Calculated properties

LAK with a full core hole on r2SCAN geometries gives an O atom (neighbours Zn at 1.98 Å (which has 4 O), Zn at 1.98 Å (4 O), Zn at 2.09 Å (4 O), In at 2.10 Å (5 O); 2.54 Å from the defect) at an O vacancy (charge +2; the missing O was bonded to 1 In, 1 Ga and 2 Zn; nearest metals Zn at 2.1 Å, Zn at 2.3 Å, In at 2.4 Å, Ga at 2.4 Å and Zn at 3.3 Å) in amorphous indium gallium zinc oxide with an atomic ratio of In:Ga:Zn = 2:1:3 (broadening of 1 eV, energy axis shifted so the ZnO peak matches experiment) (remark: not checked against measurements; a learned potential made the glass) an O K-edge σ_abs at peak 1 of 4 of 0.93 Mb, an O K-edge absorption cross section at the 2nd of 4 peaks of 1.01 Mb, an O K-edge XANES peak cross-section (peak 3 of 4) of 0.81 Mb and a cross section at the 4th of 4 maxima in the O K-edge XANES of 0.46 Mb. r2SCAN+rVV10 gives a 5-atom In cluster on bare Ge(100), with buckled dimers (p(2×2)) (lowest form found, unreacted with the surface) (remark: this method missed its lab check; may include a change of the surface itself; the flat form isn't level) a detachment energy of one atom to an isolated adatom of 0.38 eV. r2SCAN-D4/SMD//B3LYP-D4 with no outer waters and a literature proton hydration energy gives the reaction [Cd(C2H5O7P2)(H2O)4]⁻(aq) ⇌ [Cd(C2H4O7P2)(H2O)4]²⁻(aq) + H⁺(aq) (ligand, in any protonation state: 1-hydroxyethane-1,1-diphosphonate) (remark: the same calculation in ωB97M-V/SMD missed its lab check; the method's mean absolute error on like measurements is 4.0 log units) an acid dissociation constant (pKa) at 25 °C of 11.2. r2SCAN+rVV10 predicts that a surface O atom (bonded to 3 La, and to Ta of the adsorbate; 0.2 Å below the adsorbate-free surface's top heavy atom) beside the adsorbed product of the step O-H* + O-Ta(NMe2)4* → (O)2Ta(NMe2)3* + HNMe2 (earlier: Ta(NMe2)5 binds at O-H and loses NMe2 as HNMe2) on (0001) face of hexagonal-phase La2O3 after hydroxylation, with OH at an areal density of 10.0 nm⁻² (surface coverage 0.83 nm⁻²) (remark: one of several forms of this termination; the surface is metastable, as it has a lower form; the product may have lower forms) has a shortest O–La bond length of 2.56 Å, a d_max(O–La) of 2.77 Å and a distance from surface O to the bonded Ta atom of the adsorbate of 1.93 Å. HSE06 gives a near-interface Si dangling bond backed by three Si, HfO2 on Si(001) (0.7 Å into the Si from interface 2, the lower (001) face of Si against HfO2, total charge 0, reaction: Si-H + NH3 → Si-NH2 + H2) (remark: one path at one site in one model; an end point may not be fully relaxed; the products have a lower arrangement; not checked against measurements) an energy of the final state relative to the initial state of -0.03 eV. r2SCAN gives a Zn atom (with a share of the trapped electrons; neighbours O at 1.95, 1.96 and 2.01 Å; nearest metal In at 2.77 Å; 2.07 Å from the defect) at an O vacancy (charge 0; the missing O was bonded to 2 In and 2 Zn; nearest metals In at 1.7 Å, Zn at 1.9 Å, Zn at 2.1 Å, In at 2.9 Å and Zn at 3.2 Å) in amorphous ternary oxide containing indium and zinc in a mole ratio of 1 to 5 (remark: not checked against measurements; a learned potential made the glass; it may ionize in a larger cell; with the core hole its sign may differ) an initial-state contribution to the Zn 1s binding energy shift from the average over Zn atoms in the defect-free film of 0.62 eV and an initial-state Zn 1s core-level binding energy shift relative to the same atom in the defect-free structure of 0.79 eV. DD-PBE0 on HSE06 geometries gives Se on Si's site next to Te on Si's site in diamond cubic Si [Fd-3m] (charge +1, spin 1/2, about C3v symmetry, nucleus: Si with 4 Si at 2.36 Å, 5.81 Å from the atom with the most spin, mean of 6 alike) (remark: probably depends on the cell's size; sensitive to the k-mesh) a Voronoi atomic spin population ρ of 0.007 electrons. DLPNO-CCSD(T)/CBS//B3LYP-D4 plus ωB97M-V/SMD solvation predicts that the aqueous cleavage of the Si-H bond of SiH(CH3)2-H (a cluster model of hydrogen-rich SiC or SiCO) by HF (3 additional explicit water molecules, 1 M etchant, direct pathway without adduct formation) (remark: this method missed its lab check) has an overall free-energy barrier ΔG‡ (25 °C, largest climb from the reactants or any earlier minimum) of 120.7 kJ mol⁻¹ and a log10 of the per-bond transition state theory rate in s⁻¹ at 25 °C in 1 M etchant of -8.4. HSE06 gives a Re substitutional on Cd (Re_Cd) in wurtzite CdSe [P6_3mc, #186] (Δμi = 0 for all elements, relative to the elemental phases) (remark: a hybrid suits this metal reservoir poorly; not checked against measurements) a midgap formation energy of 3.68 eV, a q minimizing the formation energy E_f(q) at EF = Eg/2 above the VBM of 1 e, a charge-state +3 formation energy (EF at the VB maximum) of 2.03 eV, a charge-state +2 formation energy (EF at the VB maximum) of 2.22 eV, a charge-state +1 formation energy (EF at the VB maximum) of 2.89 eV and a charge-state 0 formation energy (EF at the VB maximum) of 4.14 eV. PBEsol ΔSCF on r2SCAN+rVV10 geometries predicts that a C atom (bonded to 2 H, N and C; one of 4 alike) of intact adsorbed Hf(NEtMe)4 on adsorbate-free Ir (111) facet (surface coverage 0.63 nm⁻²) (remark: not checked against measurements; a charge-transfer final state, so the main line may lie higher) has a core-level C 1s binding-energy shift (relative to C bonded to 2 H, N and C in gaseous Hf(NEtMe)4, after adding the adsorbate-free surface's work function) of 0.34 eV. LAK on r2SCAN geometries gives a Ga atom (neighbours O at 1.88, 1.93 and 1.94 Å; H at 1.54 Å; nearest metal Ga at 2.76 Å; 1.54 Å from the defect) at an O vacancy holding one H (charge 0; as H on metal; the missing O was bonded to 3 Ga; nearest metals Ga at 1.6 Å, Ga at 1.8 Å, Ga at 2.3 Å, Ga at 3.3 Å and Ga at 3.7 Å) in amorphous Ga2O3 (remark: not checked against measurements; a learned potential made the glass; the isotropic part lacks core polarization; this form is never the stable one in HSE06) an isotropic hyperfine parameter for ⁶⁹Ga of -125 MHz, a ⁶⁹Ga hyperfine tensor eigenvalue closest to zero of -86.0 MHz, an intermediate-magnitude principal value of the ⁶⁹Ga hyperfine tensor of -143 MHz and a principal ⁶⁹Ga hyperfine coupling constant of largest magnitude of -145 MHz. LC-ωPBE-D3(BJ)/SMD//B3LYP-D4 predicts that aqueous-phase rupture of the Si-H bond of Si(OSiH3)2(SiH3)-H (Si native oxide cluster) by HF2⁻ accompanied by NH4⁺ (1 M pre-complexed etchant, +3 explicit H2O, associative route) (remark: this method missed its lab check) has an overall free-energy barrier ΔG‡ (25 °C, largest climb from the reactants or any earlier minimum) of 66.4 kJ mol⁻¹ and a log10 k (Eyring, per bond, k in s⁻¹, 25 °C, 1 M preassociated etchant) of 1.2.